* first intermediate in the aqueous cleavage of the Hf-O bond of Hf(OH)3-OTi(OH)3 (a cluster model of doped or mixed HfO2) by HCl, 3 further explicit waters, etchant at 1 mol/L, its parts already together, a path on which the metal first binds the new group; at this point: with the bond whole and a new group other than water on the metal: ωB97M-V/SMD//B3LYP-D4 Hf–O(leaving group) Wiberg bond index 0.45